formula	space group	case	theory	remark	result
BiSn₂Au₃	P2₁/m	-	DFT (PBEsol)	-	bulk modulus B 83 GPa
Ti₂ScLiO₆	Pmc2₁	point defect v_Li (q = 0), 40 atoms per supercell	DFT (PBEsol)	-	total magnetization of the cell 1 Bohr magnetons; largest single-site spin moment (m_max) 0.322 Bohr magnetons
Cu₂InTl₃Cl₄Br₄	Amm2	-	DFT (PBEsol)	-	density of states within about 0.4 eV of the Fermi energy 0.407 states/eV per atom
CaSrNI	R3m	point defect Caᵢ (q = 0), 28 atoms per supercell	hybrid DFT (HSE06)	doubtful: the moment doesn't fit the electron count, so bands are partly filled on this k-mesh	theoretical widest gap in the density of states around E_F 1.951 eV; theoretical energy separation between the highest filled and lowest empty states 0.000 eV; total magnetization of the cell 1.75 Bohr magnetons; largest single-site spin moment (m_max) 0.215 Bohr magnetons